Simulation summary

gaseous GeMe(CF3), name: methyl(trifluoromethyl)germanium; binary-encounter-Bethe (BEB) theory on G0W0 levels//ωB97X-D3(BJ) (remark: this method missed its lab check); maximum total EI cross section: 11.4 Å²
CO adsorbed on GaAs(100)-(2×2), ending in As dimers with one H each, coverage 0.78 per nm², intact; RPBE-D3//r²SCAN+rVV10 (remark: not checked against measurements); binding energy to the surface (negative if bound): -0.20 eV
rocksalt (RS) AlN supercell with substitutional doping of 4.17 Si per 100 cations and 4.17 C per 100 anions, σ = 0, single SQS configuration, Al$_{46}$Si$_2$C$_2$N$_{46}$; DFT (PBEsol) (remark: not checked against measurements); lattice parameter a: 4.048 Å
Al8SbAs7 (F-43m), C on As's site, an ordered alloy, on the 24g site with 4 Al neighbours at a mean 2.47 Å; r2SCAN meta-GGA; net atomic charge of C from Bader analysis, defect charge state -1: -2.91 e
isolated Na adatom on Ru(0001); r²SCAN+rVV10 (remark: this method missed its lab check on barriers; the program warned about an electronic state); adatom migration barrier for hopping in the most favorable direction: 0.009 eV
LaCl3(10-10), reaction La* + 3 Cl* + 2 CH3OH(g) → La vacancy + LaCl(OCH3)2(g) + 2 HCl(g) at a top La atom (originally bonded to 8 Cl), 1.96 nm² cell; rev-vdW-DF2//r²SCAN+rVV10 (remark: r2SCAN+rVV10 missed its lab check on which materials etch); net reaction energy per atom removed: 5.36 eV
R3m InGaZnO$_4$ with 11.1% of the Zn atoms replaced by Re (1.4×10²¹ cm⁻³), crystal with Ga and Zn on separate layers, periodic array of neutral dopants, at the pristine r2SCAN lattice, dopant site point group 1, spin-orbit coupling not included; HSE06 on r²SCAN geometries (remark: this method missed its lab check; another form is close in energy, and other methods may prefer it); Fermi level position with respect to the valence band edge (E$_F$ − E$_v$): 4.320 eV; increase in the optical absorption threshold energy: 1.323 eV; electron optical effective mass: 0.463 m0; plasma energy E$_p$ without background dielectric screening: 2.01 eV
reaction Hf(NH3)Cp2Cl2* → Hf(NH2)Cp2Cl2* + H* on Hf/N-terminated HfN(100); harmonic transition-state theory on r²SCAN+rVV10//rev-vdW-DF2 (remark: the same calculation in rev-vdW-DF2 missed its lab check on barriers; an adsorbate's ring lies on the surface, and has nearly left its metal; the barrier may be far too high, as the path may not begin at the reactant's lowest pose; only an estimate, as no saddle converged); log10 of the reverse rate coefficient in s⁻¹ per surface site at 300 °C, for unit coverages of the reacting species: -15.1
bare Ir(111), ordered monolayer of the phosphonic acid C6H2F5O3P (R-PO(OH)2 → RPO3H* + ½ H2, R = pentafluorophenyl), 3.93 molecules per nm², 2 per cell; BEEF-vdW on rev-vdW-DF2 geometries (remark: not checked against measurements; a thicker slab probably binds a little more strongly); grafting energy per molecule from the vapour onto the ungrafted surface (favourable when negative): -1.18 eV
bare (100) face of TiN, surface Ti atom (bonded to 5 N, and to C of the adsorbate; 0.1 Å below the adsorbate-free surface's top heavy atom) beside intact adsorbed CH2, adsorbed at an areal density of 0.86/nm²; r²SCAN ΔSCF on r²SCAN+rVV10 geometries (remark: its lab check passed, but had no case like this; its calibration, in a metal, may not carry over); Ti 2p3/2 binding energy (referenced to the Fermi level, calibrated to one measured line): 454.91 eV
MgO (Fm-3m), Na on Mg's site next to interstitial H, charge 0, Cs symmetry, local vibrational mode: the highest of 3, mainly a stretch of O-H; r2SCAN meta-GGA; fraction of the mode's kinetic energy localized on the defect's H atom: 0.94; fraction of the mode's kinetic energy on one O atom 0.96 Å from the defect H atom: 0.06; tilt of the defect H atom's oscillation direction away from ⟨111⟩: 14 °
sinoite (Si$_2$N$_2$O), aluminum-aluminum pair (Al$_{Si}$–Al$_{Si}$), charge +1, spin 3/2, about C1 symmetry, nucleus: N with 1 Si at 1.74 Å and 2 Al at 1.86 to 1.88 Å, with the most spin; HSE06 hybrid DFT; ¹⁴N principal hyperfine coupling constant (smallest in magnitude): -3.38 MHz; ¹⁴N principal hyperfine coupling constant (middle by magnitude): -4.33 MHz; principal ¹⁴N hyperfine coupling constant of largest magnitude: 33.7 MHz; core contribution to A$_{iso}$(¹⁴N): -13.0 MHz
α-quartz SiO$_2$, germanium-fluorine pair (Ge$_{Si}$–F$_{i}$), lowest-energy configuration for each charge state; r2SCAN meta-GGA (remark: the supercell may bias an open shell's anisotropy; not checked against measurements); strain derivative of the formation energy in charge state 0 under tensile biaxial strain in the (001) plane: -34 meV/%; strain sensitivity of the defect formation energy under [100] uniaxial tensile stress, signed minimum over orientations (q = 0): -14 meV/%; strain sensitivity of the defect formation energy under [100] uniaxial tensile stress, signed maximum over orientations (q = 0): -14 meV/%
bare Mo(110), band of the scissor of CH2 bonded to two Mo and O (one mode per cell) at the reacting site after the step OMe* → H2C=O* + H* (earlier: OMe is adsorbed alone), 1.1 nm² cell; DFT (PBEsol) (remark: not checked against measurements; the product may have lower forms); surface-normal component of the infrared intensity per cell: 3.4 km/mol
monoclinic Ga$_2$O$_3$, calcium-silicon pair (Ca$_{Ga}$–Si$_{Ga}$), lowest-energy configuration for each charge state; r2SCAN meta-GGA (remark: not checked against measurements); relaxation volume in charge state 0: 7.6 Å³; strain derivative of the formation energy in charge state 0 under tensile biaxial strain in the (001) plane: -164 meV/%; strain coefficient of the formation energy for uniaxial stress along [100], tension positive, charge state q = 0: -47 meV/%
HCl attack on an Al(OH)F(H$_2$O)-NHAl(OH)$_2$(H$_2$O) cluster representing AlN with Al–N bond rupture in aqueous medium, 1 M pre-complexed etchant, +3 explicit H2O, new metal-ligand bond forms first; LC-ωPBE-D3(BJ)/SMD//B3LYP-D4 (remark: this method missed its lab check; the change with temperature is unreliable; the metal has fewer neighbors than in many solids, so may react far more easily than its film; the metal may hold too few waters; ωB97M-V's barriers on metals are below measured ones; forms with a further bridge, which can be much lower, were left out); base-10 logarithm of the per-bond Eyring rate in s⁻¹ at 80 °C and a pre-associated etchant concentration of 1 mol L⁻¹: -0.1